Simulation summary

According to harmonic transition-state theory on rev-vdW-DF2, the reaction CH3CH2I* → C2H5* + I* on Rh(111) precovered with 1.9 acac per nm² (1.57 nm² cell, acac: acetylacetonate) (remark: this method missed its lab check on clean surfaces' barriers) has a log10 of the forward rate constant in s⁻¹ (200 °C) of 9.2, a log10 of the forward rate constant in s⁻¹ (300 °C) of 9.9, a log10 of the forward rate constant in s⁻¹ (400 °C) of 10.3 and a log10 of the backward rate constant in s⁻¹ (300 °C, per site at unit coverages) of -2.6.